Calculated properties

- amorphous Al2O3 on amorphous InGa3Zn2O8, O vacancy (charge 0; 6.5 Å into the amorphous InGa3Zn2O8 from the interface; nearest its centre are Zn at 1.5 Å, Ga at 1.6 Å and O at 2.3 Å) in a stack: PBEsol on HSE06 geometries (remark: atoms' shifts narrowly missed their lab check; one small model of the interface) initial-state In 3d binding-energy shift caused by the defect (one atom 2.9 Å from the defect's centre) 0.37 eV, initial-state O 1s binding-energy shift caused by the defect (one atom 3.0 Å from the defect's centre) -0.63 eV, initial-state O 1s binding-energy shift caused by the defect (one atom 3.1 Å from the defect's centre) 0.10 eV, initial-state Zn 2p binding-energy shift caused by the defect (one atom 3.2 Å from the defect's centre) -0.04 eV, initial-state O 1s binding-energy shift caused by the defect (mean over 2 atoms 3.2 Å from the defect's centre) 0.14 eV, initial-state Ga 2p binding-energy shift caused by the defect (one atom 3.2 Å from the defect's centre) -0.08 eV